Calculated properties

Zn₂SnO₄ (P₄₁₂₂):Sb_Zn 12.5%, 3.1×10²¹ cm⁻³, r2SCAN cell dimensions of the dopant-free crystal, periodic neutral dopants on 4-coordinate sites with O ligands, local point group 2, spin-orbit effects excluded | TASK on r2SCAN geometries (remark: not checked against measurements) | mean energy of the Sb p level in the conduction band above the valence band edge 5.76 eV | bottom of the Sb p level in the conduction band (above the valence band edge) 4.79 eV | top of the Sb p-like level in the CB relative to the VBM 6.74 eV | Sb p-level occupancy in the conduction band 0.0 % | share on Sb of the Sb p level in the conduction band 38 %